With PET-OMat-S (machine-learned potential), we obtain for VWN2 (P63/mmc) a C44 of 269.0 GPa, a VRH Poisson's ratio of 0.218, a speed of sound (longitudinal, polycrystalline) of 7.768 km/s, a polycrystalline shear wave velocity of 4.667 km/s and a Debye temperature from elastic wave velocities of 727.5 K.
With HSE06@PBE, we obtain for CdMg3S2Se2 (Cmm2) a calculated smallest direct gap of 3.132 eV.